DFT results

We ran r2SCAN meta-GGA on He migration by the interstitial mechanism in AuAl2 (space group Fm-3m) (on the way He takes a site of Al and pushes that atom out, at the highest saddle for diffusion in three dimensions, He next to 1 Al and 1 Au, host Al displaced off the lattice sites) and found that its lower vibrational energy ħω of He perpendicular to the migration path (host atoms fixed) is 53 meV and its energy ħω of the higher of the two He modes transverse to the diffusion path (frozen lattice) is 77 meV.
We ran harmonic transition-state theory on rev-vdW-DF2 on HI(a) → H(a) + I(a) on the Ru(0001) surface predosed with fluorine to a coverage of 11.8 atoms/nm² (1.02 nm² cell) (remark: this method missed its lab check on clean surfaces' barriers) and found that its log10(kf/s⁻¹) at 200 °C is 7.6, its log10(kf/s⁻¹) at 300 °C is 8.6, its log10(kf/s⁻¹) at 400 °C is 9.3 and its log10 of the reverse rate coefficient in s⁻¹ per surface site at 300 °C, for unit coverages of the reacting species is 1.3.
When an O vacancy (charge 0) in amorphous In-Ga-Zn oxide (In:Ga:Zn = 4:1:1) is calculated with r2SCAN meta-GGA (remark: not checked against measurements; a learned potential made the glass; with the core hole its sign may differ; some sites may ionize in a larger cell; some sites aren't minima in HSE06; some sites include a lasting rearrangement of the glass), the ΔBE(O 1s) (initial state, with defect minus without for the same atoms, mean over O at r ≤ 4 Å from the defect, 25-site average) is 0.07 eV, the minimum over 25 defect sites of the mean initial-state O 1s core-level binding-energy shift of O atoms within 4 Å of the defect, relative to the same atoms without the defect is -0.04 eV, the highest of 25 per-site averages of the initial-state O 1s XPS binding energy shift for oxygen within 4 Å of the defect, with respect to the same atoms in its absence is 0.22 eV and the 1σ spread of the initial-state O 1s core-level shift over 25 defect sites, each averaged over all O within 4 Å of the defect, referenced to the same atoms without the defect is 0.06 eV.
We ran PBEsol on HSE06 geometries on C on B's site next to a vacancy of B in h-BN (space group P63/mmc) (at the measured lattice, charge 0, spin 1, about Cs symmetry, nucleus: C with 3 N at 1.30 to 1.40 Å, part of the defect, 3.97 Å from the atom with the most spin) (remark: not fully relaxed) and found that its ¹³C isotropic hyperfine parameter a_iso is 0.94 MHz, its dipolar ¹³C hyperfine coupling constant T (A∥ = a_iso + 2T) is 1.60 MHz and its integrated spin magnetization in the atom's Voronoi volume is 0.000 electrons.